First-principles data

compound	case	method	remark	result
bare (001) surface of C54-TiSi2	B atom (bonded to 3 Cl, and to Si of the surface) of intact adsorbed BCl3, surface coverage 0.64 nm⁻²	r2SCAN+rVV10	the thin slab distorts; the surface is metastable, as it has a lower form	min. B-Cl bond distance 1.90 angstrom; maximum bond distance r_max(B–Cl) 1.91 angstrom; adsorbate–substrate bond distance d(B–Si) 2.01 angstrom; Δz above the uppermost heavy atom of the adsorbate-free surface 1.9 angstrom
clean Rh(111)	B atom (in BCl2; bonded to 2 Cl, and to 2 Rh of the surface) of reacted BCl3 (split into BCl2 (on Rh) and Cl (on Rh)), surface coverage 1.01 nm⁻²	r2SCAN+rVV10	other products may be lower	min. B-Cl bond distance 1.84 angstrom; maximum bond distance r_max(B–Cl) 1.86 angstrom; adsorbate–substrate bond distance d(B–Rh) 2.07 angstrom; Δz above the uppermost heavy atom of the adsorbate-free surface 1.6 angstrom
amorphous InGaZnO4 with 6.9 OH per nm²	B atom (bonded to 3 Cl, and to O of the surface) of intact adsorbed BCl3, coverage 0.86 per nm²	r2SCAN+rVV10	one small patch, and a learned potential made the glass; the surface is metastable, as it has a lower form; a bond of the surface opens	min. B-Cl bond distance 1.82 angstrom; maximum bond distance r_max(B–Cl) 2.01 angstrom; adsorbate–substrate bond distance d(B–O) 1.37 angstrom; Δz above the uppermost heavy atom of the adsorbate-free surface -0.4 angstrom